Computed values

a-InZnO (In:Zn = 1:3), O atom (bonded to 1 In and 2 Zn at 1.91 to 2.09 Å), quenched, defect-free, sample ID 6 by LAK on r2SCAN geometries (remark: such values missed their lab check; a learned potential made the glass) -> NQCC C_Q for ¹⁷O 4.78 MHz
a-GaZnO (Ga:Zn = 1:5), O atom (neighbours Ga at 1.90 Å (which has 4 O), Ga at 2.02 Å (5 O), Zn at 2.06 Å (4 O), Zn at 2.12 Å (4 O); 3.36 Å from the defect) at an O vacancy (charge +2; the missing O was bonded to 1 Ga and 2 Zn; nearest metals Zn at 1.8 Å, Zn at 1.8 Å, Ga at 2.9 Å, Zn at 3.1 Å and Zn at 3.5 Å) by r²SCAN (remark: such values missed their lab check; a learned potential made the glass) -> NQCC C_Q for ¹⁷O 3.16 MHz, asymmetry ηQ of the quadrupole coupling tensor 0.52
amorphous 3:2:1 indium-gallium-zinc oxide, O atom (neighbours Ga at 1.83 Å (which has 4 O), Zn at 2.00 Å (5 O), In at 2.38 Å (6 O), In at 2.38 Å (5 O); 2.33 Å from the defect) at an O vacancy (charge +2; the missing O was bonded to 1 In, 1 Ga and 2 Zn; nearest metals Ga at 2.3 Å, Zn at 2.3 Å, Zn at 2.5 Å, In at 2.6 Å and Zn at 3.1 Å) by HSE06 on r2SCAN geometries (remark: such values missed their lab check; a learned potential made the glass; the sign means little, as η is near 1) -> NQCC C_Q for ¹⁷O 3.62 MHz, asymmetry ηQ of the quadrupole coupling tensor 0.86
amorphous In-Zn oxide (In:Zn = 1:5), O atom (bonded to 4 Zn; 3.58 Å from the defect) at interstitial H (charge -1; as a hydroxyl; nearest metals Zn at 2.4 Å, Zn at 2.5 Å, Zn at 2.7 Å, Zn at 2.8 Å and In at 2.8 Å) by r²SCAN (remark: such values missed their lab check; a learned potential made the glass; it may ionize in a larger cell; metals trap two of the electrons, and in HSE06 such forms are almost never as stable as charge +1; includes a lasting rearrangement of the glass) -> NQCC C_Q for ¹⁷O 3.76 MHz, asymmetry ηQ of the quadrupole coupling tensor 0.48
amorphous Ga2O3, O atom (neighbours Ga at 1.85 Å (which has 5 O), Ga at 1.89 Å (4 O), Ga at 1.90 Å (5 O); 2.39 Å from the defect) at an O vacancy (charge +2; the missing O was bonded to 4 Ga; nearest metals Ga at 2.0 Å, Ga at 2.1 Å, Ga at 2.5 Å, Ga at 2.7 Å and Ga at 3.1 Å) by HSE06 on r2SCAN geometries (remark: such values missed their lab check; a learned potential made the glass) -> NQCC C_Q for ¹⁷O 5.88 MHz, asymmetry ηQ of the quadrupole coupling tensor 0.10
a-GaZnO (Ga:Zn = 1:2), O atom (bonded to 1 Ga and 2 Zn at 1.83 to 1.96 Å), quenched, defect-free, sample ID 4 by LAK on r2SCAN geometries (remark: such values missed their lab check; a learned potential made the glass) -> NQCC C_Q for ¹⁷O 4.20 MHz
a-GaZnO (Ga:Zn = 5:1), O atom (bonded to 2 Ga and 1 Zn at 1.82 to 1.99 Å) (the higher in coupling of 2 such), quenched, defect-free, sample ID 3 by LAK on r2SCAN geometries (remark: such values missed their lab check; a learned potential made the glass) -> NQCC C_Q for ¹⁷O 5.90 MHz
a-InGaO (In:Ga = 2:1), O atom (bonded to 2 In and 2 Ga; 2.91 Å from the defect) at an O vacancy holding two H (charge +2; as one H on metal and a hydroxyl; the missing O was bonded to 4 In; nearest metals In at 2.1 Å, In at 2.2 Å, In at 2.5 Å, In at 2.6 Å and Ga at 3.6 Å) by LAK on r2SCAN geometries (remark: such values missed their lab check; a learned potential made the glass) -> NQCC C_Q for ¹⁷O 3.01 MHz
a-InZnO (In:Zn = 1:2), O atom (bonded to 1 In and 3 Zn; 3.38 Å from the defect) at interstitial H (charge -1; as a hydroxyl; nearest metals Zn at 2.2 Å, Zn at 2.4 Å, Zn at 2.5 Å, Zn at 2.5 Å and Zn at 2.6 Å) by HSE06 on r2SCAN geometries (remark: such values missed their lab check; a learned potential made the glass; it may ionize in a larger cell; metals trap two of the electrons, and in HSE06 such forms are almost never as stable as charge +1; includes a lasting rearrangement of the glass) -> NQCC C_Q for ¹⁷O -2.79 MHz
amorphous 1:4:1 indium-gallium-zinc oxide, O atom (bonded to 1 In and 2 Ga at 1.92 to 2.20 Å), quenched, defect-free, sample ID 4 by r2SCAN with semicore states (remark: such values missed their lab check; a learned potential made the glass) -> NQCC C_Q for ¹⁷O 3.30 MHz
a-InGaO (In:Ga = 1:2), O atom (bonded to 3 Ga; 3.06 Å from the defect) at interstitial H (charge -1; as a hydroxyl; nearest metals Ga at 2.5 Å, In at 2.7 Å, Ga at 2.8 Å, Ga at 3.0 Å and In at 3.1 Å) by r²SCAN (remark: such values missed their lab check; a learned potential made the glass; metals trap two of the electrons, and in HSE06 such forms are almost never as stable as charge +1) -> NQCC C_Q for ¹⁷O 5.48 MHz, asymmetry ηQ of the quadrupole coupling tensor 0.37
amorphous In-Ga-Zn oxide (In:Ga:Zn = 1:2:1), O atom (bonded to 1 In and 2 Ga at 1.82 to 2.10 Å) (the highest in coupling of 3 such), defect-free, quenched sample 5 by r2SCAN with semicore states (remark: such values missed their lab check; a learned potential made the glass) -> NQCC C_Q for ¹⁷O 5.57 MHz
a-InGaZnO₄ cooled at a rate of 270 × 10¹² K/s, O atom (bonded to 3 In and 1 Ga; 3.03 Å from the defect) at an O vacancy with one H 4.0 Å away (charge -1; as H on metal; the missing O was bonded to 2 In and 1 Ga; the metals nearest to the vacant site are Zn at 1.7 Å, In at 2.0 Å, In at 2.5 Å, Zn at 3.0 Å and Ga at 3.5 Å) by LAK on r2SCAN geometries (remark: such values missed their lab check; a learned potential made the glass; it may ionize in a larger cell; metals trap two of the electrons, and in HSE06 such forms are almost never as stable as charge +1) -> NQCC C_Q for ¹⁷O -2.31 MHz
amorphous 2:3:1 indium-gallium-zinc oxide, O atom (bonded to 1 In and 2 Ga; to 1 In and 3 Ga without the defect; 3.11 Å from the defect) at an O vacancy (charge 0; the missing O was bonded to 1 In, 1 Ga and 1 Zn; nearest metals In at 1.8 Å, Ga at 2.0 Å, Zn at 2.2 Å, In at 3.3 Å and In at 3.5 Å) by HSE06 on r2SCAN geometries (remark: such values missed their lab check; a learned potential made the glass; includes a lasting rearrangement of the glass) -> NQCC C_Q for ¹⁷O 5.76 MHz
amorphous 3:1:1 indium-gallium-zinc oxide, O atom (bonded to 3 In and 1 Zn; 3.06 Å from the defect) at an O vacancy holding two H (charge +2; as one H on metal and a hydroxyl; the missing O was bonded to 3 In and 1 Zn; nearest metals In at 2.1 Å, In at 2.2 Å, Zn at 2.7 Å, In at 2.7 Å and Zn at 2.9 Å) by r²SCAN (remark: such values missed their lab check; a learned potential made the glass) -> NQCC C_Q for ¹⁷O 1.46 MHz, asymmetry ηQ of the quadrupole coupling tensor 0.67
amorphous In-Ga-Zn oxide (In:Ga:Zn = 4:1:1), O atom (bonded to 1 In and 2 Ga; 2.21 Å from the defect) at interstitial H (charge +1; as a hydroxyl; nearest metals Zn at 2.4 Å, Zn at 2.5 Å, In at 2.6 Å, Ga at 2.6 Å and Ga at 2.8 Å) by r²SCAN (remark: such values missed their lab check; a learned potential made the glass) -> NQCC C_Q for ¹⁷O 5.47 MHz, asymmetry ηQ of the quadrupole coupling tensor 0.75
a-InGaO (In:Ga = 3:1), O atom (bonded to 3 In; 3.97 Å from the defect) at an O vacancy holding one H (charge -1; as H on metal; the missing O was bonded to 3 In and 1 Ga; nearest metals In at 1.9 Å, In at 2.0 Å, Ga at 2.1 Å, In at 2.7 Å and Ga at 3.7 Å) by LAK on r2SCAN geometries (remark: such values missed their lab check; a learned potential made the glass; it may ionize in a larger cell; metals trap two of the electrons, and in HSE06 such forms are almost never as stable as charge +1) -> NQCC C_Q for ¹⁷O 4.35 MHz
amorphous In-Zn oxide (In:Zn = 2:1), O atom (bonded to 3 In and 1 Zn at 1.96 to 2.23 Å), defect-free, quenched sample 5 by LAK on r2SCAN geometries (remark: such values missed their lab check; a learned potential made the glass) -> NQCC C_Q for ¹⁷O 2.67 MHz
amorphous In-Ga-Zn oxide (In:Ga:Zn = 10:1:1), O atom (bonded to 3 In at 2.04 to 2.15 Å), defect-free, quenched sample 7 by r2SCAN with semicore states (remark: such values missed their lab check; a learned potential made the glass) -> NQCC C_Q for ¹⁷O 5.50 MHz
amorphous 2:1:1 indium-gallium-zinc oxide, O atom (bonded to 4 In; 2.95 Å from the defect) at an O vacancy holding two H (charge +2; as one H on metal and a hydroxyl; the missing O was bonded to 1 In, 2 Ga and 1 Zn; nearest metals Ga at 1.7 Å, Zn at 2.0 Å, In at 2.2 Å, Ga at 2.9 Å and In at 3.8 Å) by r²SCAN (remark: such values missed their lab check; a learned potential made the glass) -> NQCC C_Q for ¹⁷O 3.04 MHz, asymmetry ηQ of the quadrupole coupling tensor 0.84
amorphous 1:1:4 indium-gallium-zinc oxide, O atom (bonded to 2 In and 2 Zn; 2.98 Å from the defect) at an O vacancy with one H 3.6 Å away (charge -1; as H on metal; the missing O was bonded to 2 In and 2 Zn; the metals nearest to the vacant site are In at 1.8 Å, In at 2.1 Å, Zn at 2.3 Å, Zn at 2.4 Å and In at 3.5 Å) by LAK on r2SCAN geometries (remark: such values missed their lab check; a learned potential made the glass; it may ionize in a larger cell; metals trap two of the electrons, and in HSE06 such forms are almost never as stable as charge +1) -> NQCC C_Q for ¹⁷O -1.56 MHz
a-InGaO (In:Ga = 1:5), O atom (bonded to 1 In and 2 Ga; 2.58 Å from the defect) at an O vacancy (charge 0; the missing O was bonded to 2 In and 2 Ga; nearest metals Ga at 1.0 Å, Ga at 2.2 Å, In at 2.2 Å, In at 2.8 Å and Ga at 3.2 Å) by HSE06 on r2SCAN geometries (remark: such values missed their lab check; a learned potential made the glass) -> NQCC C_Q for ¹⁷O 6.19 MHz
amorphous 3:1:2 indium-gallium-zinc oxide, O atom (bonded to 2 In and 2 Ga; 3.00 Å from the defect) at an O vacancy (charge 0; the missing O was bonded to 3 In and 1 Ga; nearest metals In at 1.5 Å, Ga at 1.8 Å, In at 2.3 Å, In at 2.4 Å and Zn at 3.0 Å) by r²SCAN (remark: such values missed their lab check; a learned potential made the glass; it may ionize in a larger cell) -> NQCC C_Q for ¹⁷O -2.92 MHz, asymmetry ηQ of the quadrupole coupling tensor 0.80
a-GaZnO (Ga:Zn = 1:1), O atom (bonded to 3 Ga and 1 Zn at 1.90 to 2.12 Å), quenched, defect-free, sample ID 4 by r2SCAN with semicore states (remark: such values missed their lab check; a learned potential made the glass) -> NQCC C_Q for ¹⁷O 3.09 MHz
amorphous In-Ga-Zn oxide (In:Ga:Zn = 2:1:2), O atom (bonded to 1 In, 1 Ga and 1 Zn; 3.69 Å from the defect) at an O vacancy with one H 2.2 Å away (charge -1; as H on metal; the missing O was bonded to 2 In and 1 Zn; the metals nearest to the vacant site are Zn at 1.7 Å, In at 2.0 Å, In at 2.4 Å, Zn at 2.9 Å and Ga at 3.5 Å) by HSE06 on r2SCAN geometries (remark: such values missed their lab check; a learned potential made the glass; metals trap two of the electrons, and in HSE06 such forms are almost never as stable as charge +1) -> NQCC C_Q for ¹⁷O 5.02 MHz
amorphous 1:1:2 indium-gallium-zinc oxide, O atom (bonded to 1 In, 2 Ga and 1 Zn; to 2 Ga and 1 Zn without the defect; 2.90 Å from the defect) at interstitial H (charge +1; as a hydroxyl; nearest metals Zn at 2.4 Å, Zn at 2.4 Å, Zn at 2.5 Å, In at 2.7 Å and Zn at 2.8 Å) by LAK on r2SCAN geometries (remark: such values missed their lab check; a learned potential made the glass; includes a lasting rearrangement of the glass; the sign means little, as η is near 1) -> NQCC C_Q for ¹⁷O -2.84 MHz
a-InZnO (In:Zn = 5:1), O atom (neighbours In at 2.11 Å (which has 5 O), In at 2.12 Å (6 O), In at 2.13 Å (4 O); 2.41 Å from the defect) at an O vacancy (charge +2; the missing O was bonded to 4 In; nearest metals In at 2.4 Å, In at 2.4 Å, In at 2.6 Å, In at 2.7 Å and In at 3.6 Å) by HSE06 on r2SCAN geometries (remark: such values missed their lab check; a learned potential made the glass; the sign means little, as η is near 1) -> NQCC C_Q for ¹⁷O -3.00 MHz, asymmetry ηQ of the quadrupole coupling tensor 0.92
amorphous 5:1:3 indium-gallium-zinc oxide, O atom (bonded to 3 In at 2.08 to 2.10 Å), quenched, defect-free, sample ID 6 by r2SCAN with semicore states (remark: such values missed their lab check; a learned potential made the glass) -> NQCC C_Q for ¹⁷O 4.15 MHz
a-InGaO (In:Ga = 1:1), O atom (bonded to 2 In and 2 Ga; 2.59 Å from the defect) at an O vacancy (charge +2; the missing O was bonded to 1 In and 2 Ga; nearest metals Ga at 2.2 Å, Ga at 2.3 Å, In at 2.5 Å, Ga at 2.8 Å and Ga at 3.6 Å) by HSE06 on r2SCAN geometries (remark: such values missed their lab check; a learned potential made the glass) -> NQCC C_Q for ¹⁷O -2.99 MHz
amorphous 1:3:2 indium-gallium-zinc oxide, O atom (bonded to 2 In and 1 Ga; 2.73 Å from the defect) at an O vacancy (charge 0; the missing O was bonded to 2 Ga and 1 Zn; nearest metals Ga at 1.5 Å, Ga at 1.5 Å, Zn at 2.0 Å, Ga at 2.9 Å and Zn at 3.5 Å) by HSE06 on r2SCAN geometries (remark: such values missed their lab check; a learned potential made the glass) -> NQCC C_Q for ¹⁷O 4.46 MHz
In₂O₃ in the amorphous phase, O atom (bonded to 3 In at 2.00 to 2.10 Å), quenched, defect-free, sample ID 7 by r2SCAN with semicore states (remark: such values missed their lab check; a learned potential made the glass) -> NQCC C_Q for ¹⁷O 5.23 MHz
amorphous Ga-Zn oxide (Ga:Zn = 2:1), O atom (bonded to 2 Ga and 1 Zn; 3.51 Å from the defect) at an O vacancy (charge +2; the missing O was bonded to 2 Ga and 1 Zn; nearest metals Zn at 2.2 Å, Ga at 2.7 Å, Ga at 3.3 Å, Ga at 3.5 Å and Zn at 3.5 Å) by r²SCAN (remark: such values missed their lab check; a learned potential made the glass) -> NQCC C_Q for ¹⁷O 4.86 MHz, asymmetry ηQ of the quadrupole coupling tensor 0.75